Calculations on a (100)-oriented surface of InPt3 (No. 139) (film thickness 4.1 Å) with MS-B86bl yield a density of states within about 0.2 eV of the Fermi level of 0.952 states/eV per atom.

With DFT (LDA), we obtain for Ru2TaMg (No. 225) a density of states within about 0.2 eV of the Fermi level of 0.754 states/eV per atom and a mean Fermi velocity of 4.092 10⁵ m/s.

With hybrid DFT (HSE06), we obtain for a (100)-oriented surface of CuPd2Ca2 (No. 43) (film thickness 4.8 Å) a density of states within about 0.2 eV of the Fermi level of 0.240 states/eV per atom.

With optB88-vdW, we obtain for a (100)-oriented surface of In2PtRhBa (No. 129) (film thickness 9.3 Å) a density of states within about 0.2 eV of the Fermi level of 0.423 states/eV per atom.